DFT results

At the r2SCAN level, the silicon–indium complex (Si_{Hf}–In_{Hf}) in baddeleyite-type HfO2 (charge -1, C1 symmetry, atom: the defect's Si, with 4 O as neighbours) shows a highest single-atom vibrational wavenumber with all other atoms frozen of 628 cm⁻¹, an Einstein wavenumber along the intermediate principal axis (all other atoms fixed) of 596 cm⁻¹ and a lowest vibrational wavenumber from the single-atom partial Hessian (all other atoms frozen) of 522 cm⁻¹.

At the ωB97X-D3(BJ) level, the reaction of AlF3 with SiHCl3 to form Al(SiCl3)F2 and HF in the gas phase shows an Al-Si bond length in the first product (bond formed by the reaction) of 2.41 Å, a first-product Mayer bond order for the newly created Al–Si bond of 0.88, a q_Hirshfeld(Al) in product 1 of 0.64 e, a distance between the newly bonded H and F atoms in the second product of 0.93 Å and a Mayer bond order (MBO) of the newly formed H–F bond in the second product of 0.97.

At the ωB97M-V//r2SCAN+rVV10 level, an inhibitor layer of 1-octanethiol (bound by OctSH + NH2* → C8H17S* + NH3) on a-Si3N4 with 4.3 NH2/nm² and 4.3 NH/nm² (A = 1.16 nm² per cell) (remark: r2SCAN+rVV10 missed its lab check on layers' densities and losses; one patch of a glass that a learned potential made; the slab has a lower form; this layer may not form) shows a maximum coverage before sites run out or added molecules gain over 0.6 eV less than the first of 3.4 molecules per nm².

According to HSE06 + Boltzmann transport with a constant relaxation time, tetragonal InNi2La2 (space group P4/mbm) (r2SCAN-optimized geometry) (remark: the same calculation in r2SCAN missed its lab check on Hall coefficients for a constant mean free path; the mean Hall coefficient's sign depends on the scattering that is assumed) has a low-field Hall coefficient R_0 for H ∥ a at T = 295 K of 1.06 ×10⁻¹⁰ m³/C, a normal Hall coefficient at 295 K in a weak magnetic field parallel to c (negative for n-type conduction) of -0.103 ×10⁻¹⁰ m³/C and a directional mean of the ordinary Hall coefficient for ω_cτ ≪ 1 at 295 K (R_H < 0 for electrons) of 0.670 ×10⁻¹⁰ m³/C.

According to r2SCAN ΔSCF on r2SCAN+rVV10 geometries, a surface Ru atom (bonded to O and 9 Ru, and to Br of the adsorbate; 1.1 Å below the adsorbate-free surface's top heavy atom; one of 3 alike) beside reacted SiBr4 (split into Br2Si (on O and Ru) and 2 × Br (on Ru)) on (2×2)-O_hcp/Ru(0001) at θ_O = 0.25 (adsorbed at an areal density of 0.99/nm²) (remark: its lab check passed, but had no case like this; other products may be lower) has a Ru 3d5/2 core-level binding energy (CLBE, Fermi-level reference, aligned to one measured peak) of 280.09 eV, a Ru 3d5/2 CLS relative to the substrate component of 0.10 eV, a Ru 3d5/2 XPS shift due to initial-state effects, measured from the substrate's own peak of 0.18 eV and a Ru 3d5/2 XPS shift due to final-state effects, measured from the substrate's own peak of -0.08 eV.

According to HISS, a Si dangling bond (backed by three Si, a centre of the Pb family) near the interface of Si2N2O/Si(001) (0.8 Å into the Si from interface 1, total charge 0, reaction: Si-H + HF → Si-F + H2) (remark: one path at one site in one model; an end point may not be fully relaxed; the path dips below its start; not checked against measurements) has an energy difference between final and initial states, E_f − E_i of -0.90 eV.

According to r2SCAN, an O atom (bonded to 2 In, 1 Ga and 1 Zn; 3.11 Å from the defect) at interstitial H (charge -1; as H on metal; nearest metals Zn at 1.8 Å, In at 1.9 Å, Zn at 2.5 Å, In at 3.4 Å and Zn at 3.5 Å) in non-crystalline InGaZnO4 formed by cooling at 3 kelvin per picosecond (remark: not checked against measurements; a learned potential made the glass; usually not the lowest form at this charge; includes a lasting rearrangement of the glass; without the cell's charged background, about 0.2 eV higher per unit of positive charge; with the core hole its sign may differ) has an O 1s binding energy shift in the initial-state approximation, relative to the O mean in the pristine film of 0.94 eV and an initial-state O 1s core-level binding energy shift relative to the same atom in the defect-free structure of 0.31 eV.

At the HSE06 level, Lu-doped wurtzite AlN with Lu on 4.17% of cation sites (fully relaxed Al46Lu2N48 supercell, one special quasi-random structure) (remark: the same calculation in r2SCAN+rVV10 missed its lab check) shows a kt² of 8.0 %.